Computed values

At the HSE06 level, Ta_Hf-Sr_Hf in m-hafnium dioxide (charge 0, spin 1/2, about C1 symmetry, nucleus: Ta with 7 O at 1.86 to 2.23 Å, part of the defect, 3.87 Å from the atom with the most spin) (remark: transition-metal guests' couplings missed their lab check; the PAW potential made test molecules' isotropic parts too large; the isotropic part lacks core polarization; in a test radical the isotropic part was over 25% off the all-electron value) shows a ¹⁸¹Ta isotropic hyperfine constant a of -0.35 MHz.

At the PBEsol level, the band of the antisymmetric N-H stretch of weakly hydrogen-bonded NH2 bonded to Hf and Si (one mode per cell) at the reacting site before the step N-HfCl2(NH2)* + NH3 → N-HfCl(NH2)2* + HCl (earlier: HfCl4 binds at N-H and loses Cl as HCl, then NH3 replaces the grafted group's Cl with NH2, releasing HCl) on β-Si3N4(0001) surface terminated with 6.0 NH2 and 6.0 NH per nm² (1.5 nm² cell) (remark: not checked against measurements) shows an IR band intensity per simulation cell (electric field along the surface normal) of 11 km/mol.

According to rev-vdW-DF2, the band of the C-C stretch of CH bonded to two C and Ru (the lower in wavenumber of 2 such; one mode per cell) at the reacting site after the step Si-H* + RuCp2 → Si-Ru(C5H5)* + CpH on H/Si(100)-(2×1) at 1 ML coverage (one H on each dimerized Si) (1.2 nm² cell) (remark: not checked against measurements; the product may have lower forms) has an IR band intensity per simulation cell (electric field along the surface normal) of 2.9 km/mol.

At the r2SCAN level, an isolated 2.95 nm thick (001) slab of niobium arsenide (I4_1md, tetragonal) (20 atomic layers, unlike faces with the top one Nb-terminated, with 8.3 H atoms/nm² adsorbed in an ordered layer on the top face, in a competing nonmagnetic state) (remark: not checked against measurements; its moments are unsure; functionals differ widely on its moments; not relaxed again in its lowest spin state; another spin state competes; the magnetic state may be spurious) shows a ballistic conductance per cross-sectional area (300 K, current along the less conductive in-plane <100> axis of the usual state) of 0.195 ×10¹⁵ S/m² and a ballistic conductance per cross-sectional area (300 K, current along the more conductive in-plane <100> axis of the usual state) of 0.229 ×10¹⁵ S/m².

At the r2SCAN level, a Ga atom (bonded to 4 O; 3.53 Å from the defect) at an O vacancy (charge 0; the missing O was bonded to 2 Ga and 1 Zn; nearest metals Ga at 1.5 Å, Ga at 1.6 Å, Zn at 1.9 Å, Ga at 3.5 Å and Zn at 3.5 Å) in amorphous phase of In-Ga-Zn-O with 1:3:2 cation stoichiometry (remark: such values missed their lab check; a learned potential made the glass) shows a gallium-71 quadrupolar coupling C_Q of 17.3 MHz and an asymmetry ηQ of the quadrupole coupling tensor of 0.30.

At the r2SCAN on HSE06 geometries level, Hf on Al's site next to interstitial H in alpha-Al2O3 (R-3c) (charge -1, spin 1/2, about C1 symmetry, nucleus: O with 3 Al at 1.83 to 1.88 Å and 1 Hf at 2.07 Å, 2.07 Å from the atom with the most spin) (remark: in a test radical the isotropic part was over 25% off the all-electron value) shows a ¹⁷O A_iso of -6.71 MHz and an A_dip(¹⁷O) (A∥ = A_iso + 2A_dip) of -6.02 MHz.

According to r2SCAN ΔSCF, H_i-C_P in zinc blende indium(III) phosphide (F-43m, cubic) (charge 0, atom: P with 4 In at 2.50 to 2.59 Å, 3.6 Å from the defect) (remark: such values missed their lab check, which had only other elements; one k-point can split like atoms by about 0.3 eV) has a ΔEB(P 2p) relative to the perfect crystal of 0.20 eV, an initial-state P 2p binding-energy shift with respect to the pristine crystal of 0.21 eV and a final-state term of the P 2p CLS (referenced to the defect-free bulk) of -0.01 eV.

At the HSE06 on r2SCAN geometries level, the Si primary knock-on atom (PKA) in disilicon dinitride oxide (sinoite structure, axes c < b < a, bonded to 3 N and 1 O, 200-atom cell at 0 K, kicked along [0.15 0.22 -1], 48° from pointing at a bonded neighbour, on a line that passes 0.8 Å from the N atom 3.1 Å ahead, one trajectory after a recoil of 61.6 eV) (remark: not checked against measurements) shows a maximum potential energy along the trajectory relative to the perfect crystal of 49.37 eV.

According to RPBE//r2SCAN+rVV10, the reaction Si2H6(g) → SiH3* + SiH3* (dissociative adsorption; SiH3 goes to the In adatom and SiH3 to the In rest atom) at an adatom and the nearest rest atom (bare In and bare In) on In-adatom-stabilized clean InN(0001)-(2×2) surface (1.30 nm² cell) (remark: r2SCAN+rVV10 missed its lab check on barriers; a lower path may exist; its electronic state is in doubt) has a saddle-point energy relative to the separated reactants of 1.06 eV and a barrier for the reverse reaction of 1.25 eV.

According to optB88-vdW on rev-vdW-DF2 geometries, an ordered monolayer of the carboxylic acid C13H10O2 (R-COOH → RCOO* + H*, R = biphenyl-4-yl, H* on a surface anion) on unpassivated (110) face of rutile-structured TiO2 (3.49 molecules per nm², 2 per cell) (remark: not checked against measurements; sensitive to the slab's thickness) has a ΔE_rxn per molecule (vs uncoated surface + gas, negative if favourable) of -2.51 eV.

At the r2SCAN level, an excess oxygen atom in a-Ru50Ti50 (in one cell, at the highest saddle of the easiest endless path, with nearby atoms Ti 2.01, Ti 2.05, Ru 2.08, Ti 2.13, Ru 2.31 Å away) (remark: a learned potential made the glass) shows a Bader charge on O of -1.28 e, an approximate V̄_O per atom of 6.4 Å^3 and a displacement of the most displaced host atom (Ru) of 0.96 Å.

At the r2SCAN molecular dynamics level, the P primary knock-on atom (PKA) in gallium(III) phosphide (F-43m, cubic) (bonded to 4 Ga, 144-atom cell at 0 K, kicked about 3° off [110], 33° from pointing at a bonded neighbour, on a line that passes 0.2 Å from the P atom 3.9 Å ahead) shows a maximum excursion d_max of the primary knock-on atom (PKA) following a recoil of 17.2 eV of 4.73 Å, a maximum excursion d_max of the primary knock-on atom (PKA) following a recoil of 18.8 eV of 5.56 Å and a maximum excursion d_max of the primary knock-on atom (PKA) following a recoil of 20.6 eV of 7.89 Å.

According to r2SCAN+rVV10, KTaO3 with the perovskite structure ((110) film at 0% biaxial strain, space group Pm-3m, pseudocubic axes a ≤ b) (remark: not checked against measurements) has a lattice parameter a of 3.982 Å, a cell length b of 3.982 Å, a c-axis length of 3.982 Å, a V/Z of 63.14 Å^3 and a mean interoctahedral B–X–B bond angle of 180.0 °.

According to ωB97M-V//ωB97X-D3(BJ), the gas-phase reaction WO(OH)Cl3 + H2O → WO(OH)2Cl2 + HCl has an Eckart transmission coefficient for the highest-energy transition state at 100 °C of 1.2, an Eckart transmission coefficient for the highest-energy transition state at 200 °C of 1.1, an Eckart transmission coefficient for the highest-energy transition state at 300 °C of 1.1 and an Eckart transmission coefficient for the highest-energy transition state at 400 °C of 1.1.

According to r2SCAN, an In atom (bonded to 4 O; 3.17 Å from the defect) at an O vacancy with one H 3.1 Å away (charge -1; as H on metal; the missing O was bonded to 1 In, 2 Ga and 1 Zn; the metals nearest to the vacant site are Zn at 1.6 Å, In at 2.0 Å, Ga at 2.3 Å, In at 3.2 Å and Ga at 3.4 Å) in amorphous InGaZnO4 of low density (5.24 g/cm³) (remark: not checked against measurements; a learned potential made the glass; it may ionize in a larger cell; metals trap two of the electrons, and in HSE06 such forms are almost never as stable as charge +1; without the cell's charged background, about 0.2 eV higher per unit of positive charge; with the core hole its sign may differ) has an initial-state In 1s binding energy relative to the average for indium in the defect-free film of 0.34 eV and an In 1s BE shift (initial state only, same atom, defective minus pristine) of 0.17 eV.

According to rev-vdW-DF2, an ordered monolayer of the amine C8H19N (R-NH2 → RNH2*, R = octyl) on clean ZrN(100) surface (3.18 molecules per nm², 1 per cell) (remark: not checked against measurements) has a ΔE_rxn per molecule (vs uncoated surface + gas, negative if favourable) of -1.59 eV, a monolayer formation energy per unit area from the uncoated surface and the gas (negative if favourable) of -5.1 eV/nm² and a work function Φ of the uncoated substrate of 2.73 eV.

At the LAK on r2SCAN geometries level, an O atom (bonded to 1 In, 2 Ga and 1 Zn at 1.88 to 2.34 Å) in amorphous In-Ga-Zn oxide (In:Ga:Zn = 1:2:1) (defect-free, quenched sample 8) (remark: such values missed their lab check; a learned potential made the glass) shows a ¹⁷O quadrupole coupling C_Q (eQV_zz/h) of 3.41 MHz.

According to transition-state theory on RPBE with PBEsol's prefactor, a single Au adatom at an A step (with a square microfacet) of Pt(111) (remark: the same calculation in r2SCAN+rVV10 missed its lab check on barriers) has a step-down hop rate per path at 25 °C of 4.6e+09 s⁻¹, a step-down hop rate per path at 100 °C of 1.4e+10 s⁻¹ and a step-down hop rate per path at 250 °C of 4.8e+10 s⁻¹.

According to r2SCAN+rVV10, a single Zn adatom on bare Ge(100), with buckled dimers (p(2×2)) (remark: this method missed its lab check on barriers; a lower route may have been missed) has a hopping barrier along the easiest diffusion direction of 0.497 eV and an activation energy for adatom hopping in the second easiest direction of 0.801 eV.

At the HSE06 on r2SCAN geometries level, an O atom (bonded to 4 In; 2.78 Å from the defect) at interstitial H (charge -1; as H on metal; nearest metals In at 1.8 Å, In at 1.8 Å, In at 3.2 Å, In at 3.5 Å and In at 3.6 Å) in a-In-Zn-O (cation ratio In:Zn = 2:1) (remark: such values missed their lab check; a learned potential made the glass; usually not the lowest form at this charge; includes a lasting rearrangement of the glass) shows a ¹⁷O quadrupole coupling C_Q (eQV_zz/h) of 3.23 MHz.

At the ωB97M-V/SMD//B3LYP-D4 level, the splitting of Zr(OH)3-OZr(OH)3 (model cluster for ZrO2) at its Zr–O bond by aqueous HF with two etchant molecules taking part (3 further explicit waters, etchant at 1 mol/L, its parts already together, an alternative to the lowest path found, a path on which the metal first binds the new group) (remark: this method missed its lab check; the metal has fewer neighbors than in many solids, so may react far more easily than its film; the metal may hold too few waters; ωB97M-V's barriers on metals are below measured ones; forms with a further bridge, which can be much lower, were left out) shows a ΔG‡ at 25 °C (maximum rise in G from the reactants or any prior minimum) of 56.4 kJ mol⁻¹.

At the HSE06 level, N_O-Ca_Y in cubic yttrium(III) oxide (Ia-3, cubic) (charge +2, spin 1, on the Y site with 6 O at a mean 2.28 Å, about C1 symmetry, nucleus: Y with 6 O at 2.13 to 2.62 Å, 3.37 Å from the atom with the most spin) shows an integrated spin magnetization in the atom's Voronoi volume of 0.006 electrons, an integrated s spin density inside the atomic PAW sphere of 0.001 electrons, a site-projected net spin of p character (PAW sphere) of 0.005 electrons, a d-orbital spin population in the atom's PAW sphere of 0.003 electrons and a f-orbital spin population in the atom's PAW sphere of 0.001 electrons.

At the LAK on r2SCAN geometries level, an O atom (bonded to 2 Ga and 2 Zn; 3.12 Å from the defect) (the lower in coupling of 2 such) at an O vacancy holding two H (charge 0; as two H on metals; the missing O was bonded to 2 Ga and 1 Zn; nearest metals Ga at 1.8 Å, Ga at 1.9 Å, Zn at 2.4 Å, Zn at 2.6 Å and Ga at 3.4 Å) in amorphous Ga-Zn oxide (Ga:Zn = 1:1) (remark: such values missed their lab check; a learned potential made the glass; includes a lasting rearrangement of the glass; the sign means little, as η is near 1) shows a ¹⁷O quadrupole coupling C_Q (eQV_zz/h) of -2.77 MHz.

At the r2SCAN level, N_O defect near the interface between amorphous HfO2 and the amorphous In3GaZn2O8 beneath it (6.4 Å into the amorphous In3GaZn2O8 from interface 1) (remark: one site in one model; shallow levels aren't counted; includes a wider rearrangement of the stack; a more oxidized form may be more stable; its depth differs with its charge) shows an energetically favored charge state with the Fermi level at the top of the valence band of amorphous In3GaZn2O8 of 5 e.

According to rev-vdW-DF2//r2SCAN+rVV10, the etch step *Ga + *NH2 + HF(g) + HF(g) → *Ga-F + HF(g) + NH3(g) (HF turning NH2 into NH3, with a second HF as the proton's relay) on GaN(0001), with NH2 on three in four of the top Ga atoms and NH3 on the rest (1.05 nm² cell) (remark: not checked against measurements; includes a rearrangement after desorption; the polar slab has an unscreened field) has an energy to desorb both gaseous products of -0.87 eV.

According to detailed balance with unit sticking on rev-vdW-DF2, Al(Me-amd)Cl2 adsorbed on Al/Co-terminated CoAl(110) (Me-amd: N,N'-dimethylacetamidinate) (remark: this method missed its lab check on binding energies) has a log10 k_des (s⁻¹) at 200 °C of -0.8 and a log10 k_des (s⁻¹) at 300 °C of 2.9.

According to r2SCAN+rVV10, a loss peak (mostly the O-C stretch of CH3 bonded to O) in the infrared difference spectrum (after less before, reacting groups only, field normal to the surface, 20 cm-1 line width) of the step OMe* + H* → MeOH (earlier: MeOH dissociates at a bond to H) on Ir(111) (clean) (1.0 nm² cell) (remark: such values missed their lab check in r2SCAN+rVV10; the product may have lower forms) has a ν̃_harm of 1038 cm⁻¹.

At the r2SCAN level, Cu_i-C_Si in α-quartz silicon dioxide (P3_221, trigonal) (charge 0, C1 symmetry, local vibrational mode: the highest of 3, mainly a stretch of O-C) (remark: its lab check passed, but had no case like this) shows a ν_harm of 1411 cm⁻¹, a harmonic LVM frequency (defect carbon as ¹³C instead of ¹²C) of 1386 cm⁻¹ and a ¹⁸O-labelled mode wavenumber in the harmonic approximation (label replacing one ¹⁶O at 1.28 Å from the C of the defect) of 1377 cm⁻¹.

At the r2SCAN level, layered hexagonal (held flat) AlN with Ca on 16.7% of the cation sites and Ti on 16.7% of the cation sites (clamped to the wurtzite phase's (0001) plane at -1% biaxial strain, one quasi-random Al32Ca8Ti8N48 cell) (remark: not checked against measurements) shows a ΔE relative to the wurtzite film of 412.0 meV per formula unit.

At the HSE06 ΔSCF on r2SCAN geometries level, a Ga atom (with a share of the trapped electrons; neighbours O at 1.87, 1.91 and 1.91 Å; nearest metal Ga at 2.49 Å; 1.65 Å from the defect) at an O vacancy holding one H (charge -1; as H on metal; the missing O was bonded to 3 Ga; nearest metals Ga at 1.4 Å, Ga at 1.7 Å, Ga at 2.1 Å, Ga at 3.1 Å and Ga at 3.5 Å) in am-Ga2O3 (remark: not checked against measurements; a learned potential made the glass; metals trap two of the electrons; without the cell's charged background, about 0.2 eV higher per unit of positive charge) shows a ΔEB(Ga 2p) with respect to the pristine-film Ga average of -0.71 eV.

At the r2SCAN level, an Ir atom inserted into amorphous Nb2O5 (charge +3, mean over cells) (remark: not checked against measurements; a learned potential made the glass; a lower path may be missing; a saddle is unconfirmed; the glass settles at the lowest site, which raises the barrier) shows a migration barrier over 10 Å from the lowest-energy site of 2.99 eV.

According to rev-vdW-DF2 + harmonic transition-state theory, inward diffusion of H at the Al-terminated θ-CuAl2(001) surface (1.4 H atoms/nm², from its most stable site on the surface to that up to 2.15 Å deep, no tunneling) (remark: not checked against measurements) has a log₁₀ k (T = 200 °C, k in s⁻¹) of 4.2, a log₁₀ k (T = 300 °C, k in s⁻¹) of 5.7 and a log₁₀ k (T = 400 °C, k in s⁻¹) of 6.8.